Ir2Al2Ge in P-3m1, trigonal was studied in DFT (PBEsol), where its density of states within about 0.2 eV of the Fermi level equals 0.386 states/eV per atom, its shear modulus (Hill average) equals 78.61 GPa, its Young's modulus (Hill average) equals 207.7 GPa, its elastic constant C11 equals 294.5 GPa, its elastic constant C12 equals 152.1 GPa and its elastic constant C13 equals 137.1 GPa.
Within DFT (PBEsol), SrSn5 in P6/mmm, hexagonal is found to have a density of states within about 0.2 eV of the Fermi level of 0.465 states/eV per atom, a Drude plasma energy (mean over directions) of 6.692 eV, a Drude plasma energy (in the basal plane) of 7.346 eV, a Drude plasma energy (along c) of 5.140 eV, a resistivity times mean free path, ρλ (mean over directions) of 11.94 10⁻¹⁶ Ω m² and a resistivity times mean free path, ρλ (in the basal plane) of 10.33 10⁻¹⁶ Ω m².
indium monophosphide in P4/nmm, tetragonal was studied in HSE06+D3(BJ) (remark: doubtful), where its density of states within about 0.2 eV of the Fermi level equals 0.227 states/eV per atom and its mean Fermi velocity equals 4.286 10⁵ m/s.
Within SCAN+rVV10, Al2B in P6_3/mmc, hexagonal (keeping the Al2C lattice) is found to have a density of states within about 0.2 eV of the Fermi level of 0.287 states/eV per atom.
Within OFR2, Au3AgZn4 in R-3m, rhombohedral (at p = 5 GPa) is found to have a density of states within about 0.2 eV of the Fermi level of 0.235 states/eV per atom.
Within optB86b-vdW, ZrMoN2 in Amm2, orthorhombic is found to have a density of states within about 0.2 eV of the Fermi level of 0.290 states/eV per atom.
MgTiZnGa in Pmmm, orthorhombic was studied in rVV10, where its density of states within about 0.2 eV of the Fermi level equals 0.488 states/eV per atom and its mean Fermi velocity equals 4.162 10⁵ m/s.
Within DFT (LDA), TiTaMo2 in Pmmm is found to have a density of states within about 0.2 eV of the Fermi level of 1.111 states/eV per atom and a mean Fermi velocity of 4.815 10⁵ m/s.
Within hybrid DFT (HSE06), VWGe in P-62m, hexagonal is found to have a density of states within about 0.2 eV of the Fermi level of 0.311 states/eV per atom.
Within DFT (LDA), CaMgAu2 in P4/mmm (+3.6% shear strain between [100] and [001]) is found to have a density of states within about 0.2 eV of the Fermi level of 0.389 states/eV per atom, a mean Fermi velocity of 8.277 10⁵ m/s, an energy relative to the unstrained cell of 2.441 meV/atom and a shear stress of 1.208 GPa.
Within BEEF-vdW, Y2Pt2Ni in Immm, orthorhombic (remark: doubtful: the average over energy may be far from the value at the Fermi level itself, and can even change the other way) is found to have a density of states within about 0.2 eV of the Fermi level of 0.897 states/eV per atom.
Within WC, TiZrAg in I4mm, tetragonal is found to have a density of states within about 0.2 eV of the Fermi level of 0.750 states/eV per atom and a mean Fermi velocity of 3.143 10⁵ m/s.
Within AM05, MoPd3 in R-3m, rhombohedral ([1-100]–[11-20] shear strain: +2.25%) is found to have a density of states within about 0.2 eV of the Fermi level of 1.027 states/eV per atom and a mean Fermi velocity of 3.888 10⁵ m/s.
Within DFT (r2SCAN), Cr4N in Cmmm, orthorhombic (at p = 7.5 GPa) is found to have a density of states within about 0.2 eV of the Fermi level of 1.040 states/eV per atom.
SrRuSn3 in I4mm was studied in LAK, where its density of states within about 0.2 eV of the Fermi level equals 0.688 states/eV per atom.
HfPtNiZn in F-43m (+2% biaxial strain in the (111) plane, other dimensions held) was studied in WC, where its density of states within about 0.2 eV of the Fermi level equals 0.581 states/eV per atom and its mean Fermi velocity equals 5.138 10⁵ m/s.